DFT results

the reaction CH3I* → CH3* + I* on Si-terminated NiSi2(111)
functional: r2SCAN+rVV10//rev-vdW-DF2
remark: the same calculation in rev-vdW-DF2 missed its lab check
barrier height from the adsorbed reactant to the transition state: 0.60 eV
saddle-point energy with respect to the gaseous reactant: 0.20 eV

a-InGaZnO (In:Ga:Zn = 2:1:3), O atom (neighbours Zn at 2.00 Å (which has 4 O), In at 2.13 Å (5 O), Zn at 2.14 Å (4 O), Zn at 2.14 Å (5 O); 2.81 Å from the defect) at an O vacancy holding one H (charge +1; as H on metal; the missing O was bonded to 2 In and 1 Zn; nearest metals Zn at 1.8 Å, In at 2.0 Å, In at 2.3 Å, In at 3.3 Å and Zn at 3.5 Å)
functional: r²SCAN
remark: not checked against measurements; a learned potential made the glass; without the cell's charged background, about 0.2 eV higher per unit of positive charge; with the core hole its sign may differ
O 1s BE shift (initial state only) vs. mean O BE of the defect-free film: 0.05 eV
initial-state O 1s core-level shift (CLS) from the same atom's binding energy in the pristine structure: 0.29 eV

sinoite (disilicon dinitride oxide), Zr incorporated on the Si sublattice (Zr_Si)
functional: HSE06
remark: this charge state isn't settled
r_min(Zr–O), charge state q = 0: 1.92 Å
off-center displacement of Zr (charge state 0): 0.22 Å
r_min(Zr–O), charge state q = -2: 1.93 Å
off-center displacement of Zr (charge state -2): 0.55 Å
r_min(Zr–O), charge state q = -3: 2.03 Å
off-center displacement of Zr (charge state -3): 0.49 Å

clean TiN(100), reaction Mo(cht)(CO)3 → C10H7MoO3* + H* (by C-H scission, on the surface's metal atoms; Mo(cht)(CO)3 = tricarbonyl(cycloheptatriene)molybdenum) at a full inhibitor layer of acetic acid (bound by AcOH → C2H3O2* + ½ H2; 5.6 per nm²), 1.78 nm² cell, gas at 10 Pa
functional: transition-state theory on rev-vdW-DF2//r2SCAN+rVV10
remark: not checked against measurements; from a constrained structure, not a true saddle; with estimated vibrations
Arrhenius activation energy for reaction from the adsorbed state (250 °C): 3.98 eV
log10 of the rate constant from the adsorbed state in s⁻¹ at 250 °C: -27.5
log10 of the reaction probability at 250 °C: -41.8

bare W(110), inhibitor layer of 1-hexyne (bound by BuCCH → C6H9* + ½ H2), 1.48 nm² cell
functional: RPBE//r2SCAN+rVV10
remark: r2SCAN+rVV10 missed its lab check on layers' densities and losses
ΔE per molecule added, θ = 4 → 4.7 nm⁻²: -1.93 eV

clean Ru(0001) surface, C atom (bonded to 2 F, and to 2 Ru of the surface) of intact adsorbed CF2, coverage 0.99 per nm²
functional: r2SCAN ΔSCF on r2SCAN+rVV10 geometries
remark: its lab check passed, but had no case like this
C 1s core-level binding energy relative to E_F (calibrated against one experimental peak): 286.51 eV

zinc-blende GeSi [F-43m, cubic], Pd incorporated on the Ge sublattice (Pd_Ge)
functional: HSE06
remark: a further charge may be stable
highest stable charge q: 0.00 e

B2 ruthenium aluminide [Pm-3m, cubic], Zn incorporated on the Ru sublattice (Zn_Ru)
functional: RPBE
remark: not checked against measurements
V_rel: 2.2 Å3
rate of change of formation energy with (001) in-plane biaxial tensile strain: -28 meV/%
dE_f/dε (uniaxial stress ∥ [100], tensile ε > 0): -10 meV/%

restructured amorphous Si3N4 with fluorine and NH, recoil ejection of H from the surface, kick along the outward normal to the H atom, which has 1 H-N bond to the surface and is outermost, 1.16 nm² cell at 0 K
functional: PBEsol on r2SCAN geometries
remark: not checked against measurements; a learned potential made the glass
energy cost of removing a neutral hydrogen atom with all atomic positions fixed: 5.22 eV

hydroxylated β-Ga2O3(010) (5.8 terminal and 5.8 bridging OH/nm²) after adsorption of 5.8 HCl/nm², 1.37 nm² cell
functional: r2SCAN+rVV10
remark: a rebuilt layer, which a real surface needn't reach; from a provisional projection
mean ICOHP for H-O pairs where the added H binds to 1 O: -8.81 eV
mean H-O bond order (ICOBI) for added H bonded to 1 O: 0.70

AlCu [C2/m, monoclinic], Cu-on-Al antisite (Cu_Al), the 4i Al site whose nearest neighbor is Cu at 2.50 Å, cell with β = 125°
functional: RPBE + defect scattering theory
remark: not checked against measurements
Δρ_0,avg/c in the dilute limit: 2.91 μΩ cm per at.%

aqueous conversion of [Ni(C2H6O7P2)(H2O)4] (octahedral, triplet, ligand bound by 2 phosphoryl O, protonated at alcohol O and phosphoryl O ×2) to [Ni(C2H6O7P2)(H2O)5] (octahedral, triplet, ligand bound by 1 phosphoryl O, protonated at alcohol O and phosphoryl O ×2), balanced by liquid water; ligand, in any protonation state: 1-hydroxyethane-1,1-diphosphonate
functional: ωB97M-V/SMD//B3LYP-D4 with no outer waters
remark: not checked against measurements
standard Gibbs free energy change at 25 °C: 24.4 kJ mol⁻¹